* YAuBi₂, (101) film, approximately 8 Å in thickness, {112}-oriented in the parent tetragonal frame, antimony in place of the outermost bismuth: hybrid DFT (HSE06) near-Fermi-level density of states (DOS, window half-width ≈ 0.2 eV) 0.367 states/eV per atom
* Zr₆NbC₇ in R-3m, No. 166, neutral Zr vacancy defect (Vac(Zr)) (site 1 of 3), 42-atom supercell: r2SCAN+SOC (remark: doubtful: the cell's symmetry or starting geometry may have kept it from a lower structure) near-Fermi-level density of states (DOS, window half-width ≈ 0.4 eV) 0.270 states/eV per atom
* Hf₂Cu₃Ga in Fmmm, No. 69, neutral Hf antisite on the Cu site (Hf(Cu)) (site 2 of 2), 36-atom supercell: DFT (r2SCAN) near-Fermi-level density of states (DOS, window half-width ≈ 0.4 eV) 0.624 states/eV per atom
* roterbärite (CuPdBiSe₃), (001)-oriented surface, 6.7-Å-thick slab: DFT-PBEsol electron affinity χ 4.70 eV